{"formula": "vapor-phase protolysis CuI + CH3CH(CH3)OH -> Cu(CH3CH(CH3)O) + HI", "xc": "PBE0-D3(BJ)//ωB97X-D3(BJ)", "remark": "the same calculation in ωB97M-V missed its lab check on transition metals' reaction enthalpies", "reaction enthalpy at 298 K [kJ/mol]": 166.0}
{"formula": "gas-phase oxidative addition MoCp2 + N2H4 → Mo(NH2)2Cp2", "xc": "r2SCAN-D4//ωB97X-D3(BJ)", "remark": "the same calculation in ωB97M-V missed its lab check on transition metals' reaction enthalpies", "reaction enthalpy at 298 K [kJ/mol]": -188.4}
{"formula": "exchange reaction CoCl2(g) + Al(C2H5)3(g) → Co(C2H5)Cl(g) + Al(C2H5)2Cl(g)", "xc": "PW6B95-D3(BJ)//ωB97X-D3(BJ)", "remark": "not checked against measurements", "reaction enthalpy at 298 K [kJ/mol]": -11.3}
{"formula": "the gas-phase ligand exchange WH2Cl4 + BH3 → WH3Cl3 + BH2Cl", "xc": "PBE0-D3(BJ)//ωB97X-D3(BJ)", "remark": "not checked against measurements", "reaction enthalpy at 298 K [kJ/mol]": -62.3}
{"formula": "protonolysis reaction AlH(CH3)2 + HN(CH3)2 → Al(N(CH3)2)(CH3)2 + H2 in the gas phase", "xc": "CCSD(T)//ωB97X-D3(BJ)", "reaction enthalpy at 298 K [kJ/mol]": -90.1}
{"formula": "the gas-phase protolysis HfI4 + HBr → HfBrI3 + HI", "xc": "ωB97M-V//ωB97X-D3(BJ)", "remark": "this method missed its lab check on transition metals' reaction enthalpies", "reaction enthalpy at 298 K [kJ/mol]": -15.9, "Gibbs energy of reaction at 100 °C and 1 bar [kJ/mol]": -21.2, "Gibbs energy of reaction at 200 °C and 1 bar [kJ/mol]": -22.6, "Gibbs energy of reaction at 300 °C and 1 bar [kJ/mol]": -24.1, "Gibbs energy of reaction at 400 °C and 1 bar [kJ/mol]": -25.6}
{"formula": "gas-phase protolysis MoH2Cp2 + CH3CH2OH → MoH(CH3CH2O)Cp2 + H2", "xc": "r2SCAN-D4//ωB97X-D3(BJ)", "remark": "the same calculation in ωB97M-V missed its lab check on transition metals' reaction enthalpies", "reaction enthalpy at 298 K [kJ/mol]": 10.1}
{"formula": "gas-phase conversion of Mo(CH2CHCH2)4 to Mo(CH2CHCH2)3(SiH3) via silylation by SiH4 with release of CH3CHCH2", "xc": "ωB97M-V//ωB97X-D3(BJ)", "remark": "not checked against measurements", "reaction enthalpy at 298 K [kJ/mol]": 1.5, "Gibbs energy of reaction at 100 °C and 1 bar [kJ/mol]": -25.6, "Gibbs energy of reaction at 200 °C and 1 bar [kJ/mol]": -32.2, "Gibbs energy of reaction at 300 °C and 1 bar [kJ/mol]": -38.7, "Gibbs energy of reaction at 400 °C and 1 bar [kJ/mol]": -45.0}
{"formula": "gas-phase conversion of SiCl(CH3)3 to CH3SiCl(CH3)PH2 via protonolysis by PH3 with release of CH4", "xc": "PBE0-D3(BJ)//ωB97X-D3(BJ)", "reaction enthalpy at 298 K [kJ/mol]": -21.4}
{"formula": "the gas-phase ligand exchange MgCp2 + Al(CH3)3 → Mg(CH3)Cp + Al(CH3)2Cp", "xc": "PBE0-D3(BJ)//ωB97X-D3(BJ)", "remark": "not checked against measurements", "reaction enthalpy at 298 K [kJ/mol]": 76.2}
{"formula": "gas-phase conversion of WO2ClF to WO2F2 via protonolysis by HF with release of HCl", "xc": "r2SCAN-D4//ωB97X-D3(BJ)", "remark": "the same calculation in ωB97M-V missed its lab check on transition metals' reaction enthalpies", "reaction enthalpy at 298 K [kJ/mol]": -6.6}
{"formula": "the gas-phase ligand exchange Ni(CH2CHCH2)Cp + GeH4 → NiHCp + GeH3CH2CHCH2", "xc": "ωB97M-V//ωB97X-D3(BJ)", "remark": "not checked against measurements", "reaction enthalpy at 298 K [kJ/mol]": 105.1, "Gibbs energy of reaction at 100 °C and 1 bar [kJ/mol]": 77.7, "Gibbs energy of reaction at 200 °C and 1 bar [kJ/mol]": 70.4, "Gibbs energy of reaction at 300 °C and 1 bar [kJ/mol]": 63.1, "Gibbs energy of reaction at 400 °C and 1 bar [kJ/mol]": 55.8}
{"formula": "exchange reaction MoO(CH3)Cl3(g) + Al(CH3)3(g) → MoO(CH3)2Cl2(g) + Al(CH3)2Cl(g)", "xc": "r2SCAN-D4//ωB97X-D3(BJ)", "remark": "not checked against measurements", "reaction enthalpy at 298 K [kJ/mol]": -62.1}
{"formula": "exchange reaction WH2Br3(g) + AlH3(g) → WH3Br2(g) + AlH2Br(g)", "xc": "CCSD(T)//ωB97X-D3(BJ)", "remark": "not checked against measurements; strong spin-orbit coupling is left out", "reaction enthalpy at 298 K [kJ/mol]": -44.2}
{"formula": "gas-phase protolysis Mo(CH2CHCH2)Cp(CO)2 + HN(CH3)2 → Mo(N(CH3)2)Cp(CO)2 + CH3CHCH2", "xc": "PW6B95-D3(BJ)//ωB97X-D3(BJ)", "remark": "the same calculation in ωB97M-V missed its lab check on transition metals' reaction enthalpies", "reaction enthalpy at 298 K [kJ/mol]": 42.8}
{"formula": "gas-phase ligand exchange WOF4 + (CH3)2NNH2 → WO(CH3N(CH3)NH)F3 + HF", "xc": "PW6B95-D3(BJ)//ωB97X-D3(BJ)", "remark": "the same calculation in ωB97M-V missed its lab check on transition metals' reaction enthalpies", "reaction enthalpy at 298 K [kJ/mol]": -7.3}
{"formula": "the gas-phase protolysis B(CH3)2(NH2) + NH3 → B(CH3)(NH2)2 + CH4", "xc": "PBE0-D3(BJ)//ωB97X-D3(BJ)", "reaction enthalpy at 298 K [kJ/mol]": -88.1}
{"formula": "the gas-phase abstraction Ru(MeCp)2 + CH3 → Ru(cyclo[C(CH2)CHCHCHCH])(MeCp) + CH4", "xc": "PBE0-D3(BJ)//ωB97X-D3(BJ)", "remark": "the same calculation in ωB97M-V missed its lab check on transition metals' reaction enthalpies", "reaction enthalpy at 298 K [kJ/mol]": -52.2}
{"formula": "the gas-phase oxidative addition Rh(CH2CHCH2)(CO)2 + CH3OH → RhH(CH2CHCH2)(CH3O)(CO)2", "xc": "ωB97M-V//ωB97X-D3(BJ)", "remark": "this method missed its lab check on transition metals' reaction enthalpies; the path may end in a higher isomer of the product", "reaction enthalpy at 298 K [kJ/mol]": 84.0, "Gibbs energy of reaction at 100 °C and 1 bar [kJ/mol]": 148.6, "Gibbs energy of reaction at 200 °C and 1 bar [kJ/mol]": 166.1, "Gibbs energy of reaction at 300 °C and 1 bar [kJ/mol]": 183.5, "Gibbs energy of reaction at 400 °C and 1 bar [kJ/mol]": 200.8}
{"formula": "gas-phase abstraction reaction of Cl atoms with Nb(CH3O)5 to give Nb(CH3O)4(HCHO) and HCl", "xc": "PW6B95-D3(BJ)//ωB97X-D3(BJ)", "remark": "the same calculation in ωB97M-V missed its lab check on transition metals' reaction enthalpies", "reaction enthalpy at 298 K [kJ/mol]": -50.4}
{"formula": "formation of Mo(SiCl2I)I3 from MoI4 and SiCl2 via gas-phase insertion", "xc": "PW6B95-D3(BJ)//ωB97X-D3(BJ)", "remark": "the same calculation in ωB97M-V missed its lab check on transition metals' reaction enthalpies; the bond is only partly broken in the product", "reaction enthalpy at 298 K [kJ/mol]": -122.9}
{"formula": "exchange reaction ScBr3(g) + SiCl(CH3)3(g) → ScBr2Cl(g) + SiBr(CH3)3(g)", "xc": "CCSD(T)//ωB97X-D3(BJ)", "remark": "not checked against measurements", "reaction enthalpy at 298 K [kJ/mol]": 4.6}
{"formula": "gas-phase abstraction Si(CH3)3(N(CH3)2) + F → Si(CH2)(CH3)2(N(CH3)2) + HF", "xc": "CCSD(T)//ωB97X-D3(BJ)", "reaction enthalpy at 298 K [kJ/mol]": -145.1}
{"formula": "gas-phase conversion of InCl2F to InClF2 via protonolysis by HF with release of HCl", "xc": "ωB97M-V//ωB97X-D3(BJ)", "reaction enthalpy at 298 K [kJ/mol]": 55.9, "Gibbs energy of reaction at 100 °C and 1 bar [kJ/mol]": 54.3, "Gibbs energy of reaction at 200 °C and 1 bar [kJ/mol]": 53.8, "Gibbs energy of reaction at 300 °C and 1 bar [kJ/mol]": 53.4, "Gibbs energy of reaction at 400 °C and 1 bar [kJ/mol]": 52.8}